Calculated properties

an O vacancy near the interface of GeO2 on Ge(111), 3.0 Å into the amorphous GeO2 from interface 1, at a site bonded to 2 Ge / TASK (remark: one site in one model; one charge is only metastable; the same calculation in HSE06 missed its lab check) / transition level above valence band of Ge (+1/0): -2.25 eV